Calculated properties

- LaY<sub>2</sub>In<sub>9</sub> in P4/mmm, tetragonal, tantalum substituting for yttrium, 1 of 4 replaced: PBEsol (remark: doubtful) ΔE<sub>sub</sub> 3.23 eV
- YbCoIn5 in P4/mmm, Sn substituting for In (12-fold site), 1 in 20: HSE06 ΔE<sub>sub</sub> -0.14 eV
- Cu<sub>2</sub>CdSnSe<sub>2</sub>Te<sub>2</sub> in Fmm2, orthorhombic, silver substituting for copper, 1 of 8 replaced: MS0 (remark: doubtful: it includes the strain energy of another functional's geometry) ΔE<sub>sub</sub> 0.02 eV
- W<sub>6</sub>IrAl in Pm-3, cubic, mercury substituting for aluminum, 1 of 4 replaced: PBEsol ΔE<sub>sub</sub> 2.59 eV
- Zr<sub>6</sub>NbMoC<sub>8</sub> in C2/m, monoclinic, sulfur substituting for carbon (site 2 of 4), 1 of 24 replaced: PET-OMat-S (machine-learned potential) ΔE<sub>sub</sub> -1.05 eV
- YNi<sub>3</sub>Si<sub>3</sub> in I4/mmm, tetragonal, copper substituting for nickel (5-fold site), 1 of 12 replaced: rMS-RPBEl (remark: doubtful: it includes the strain energy of another functional's geometry) ΔE<sub>sub</sub> 0.99 eV
- Ba<sub>2</sub>AgO<sub>6</sub>I in R-3, rhombohedral, selenium substituting for iodine, 1 of 4 replaced: r2SCAN (remark: doubtful) ΔE<sub>sub</sub> 0.43 eV
- KCuS in Pnma, I substituting for S, 1 in 8: HSE06 ΔE<sub>sub</sub> 1.92 eV
- Sr<sub>2</sub>Pd<sub>4</sub>PSb<sub>3</sub> in P-4m2, tetragonal, tin substituting for antimony (4-fold site), 1 of 12 replaced: HSE06 (remark: doubtful: it includes the strain energy of another functional's geometry) ΔE<sub>sub</sub> 0.24 eV
- Hf<sub>3</sub>ZrO in Pm-3m, cubic, sulfur substituting for oxygen, 1 of 8 replaced: PBEsol ΔE<sub>sub</sub> 3.04 eV
- ordered Sr<sub>0.5</sub>Ca<sub>1.5</sub>Zn in P4mm, tetragonal, gold substituting for zinc (next to 4 Ca and 4 Sr), 1 of 8 replaced: PBEsol ΔE<sub>sub</sub> -1.14 eV
- MgTe in R3m, rhombohedral, arsenic substituting for tellurium (site 1 of 3), 1 of 21 replaced: HSE06 ΔE<sub>sub</sub> 2.32 eV